Calculated properties

compound	space group	method	result
YNiPb intermetallic	P-62m	r2SCAN	enthalpy of formation -0.49 eV/atom
YInTe2	R-3m	r2SCAN	B0 32 GPa
Sb2SnTe6Tl2	P-3	HSE06	calculated direct band gap 0.78 eV
Hf2ZrN4 (hafnium zirconium nitride)	Cmcm	r²SCAN+rVV10	density ρ 10.05 g/cm3; signed distance to the hull of all other phases (positive above) -9 meV per atom; E_coh 7.44 eV/atom